Computed values

vdW-DF-C09 predicts that SnHf6Ge7 in C2/m (remark: doubtful: it includes the strain energy of another functional's geometry) has an energy of formation of -0.35 eV per atom.
r2SCAN+D4 gives Na2NBr in P-6m2 (remark: doubtful: it includes the strain energy of another functional's geometry) an energy of formation of -0.94 eV per atom.
PET-OMat-S (machine-learned potential) predicts that CoIr in P4/nmm (P4/nmm order with 50% unlike pairs) has an energy of formation of 0.05 eV per atom.
TPSS gives Ta2CN in C2/m (remark: doubtful: it includes the strain energy of another functional's geometry) an energy of formation of -0.85 eV per atom.